{"formula": "ordered LaIn0.25Al0.75", "sg": "Amm2", "case": "wavelength: 633, thickness: 10", "xc": "r2SCAN, for the best-conducting or the mean polarisation", "lowest plasmon excitation energy (polarization-averaged or polarized along the best-conducting direction) [eV]": 11.85}
{"formula": "Bi3Ba4Po5", "sg": "P-3m1", "xc": "r2SCAN+rVV10", "enthalpy of formation [eV/atom]": -1.17}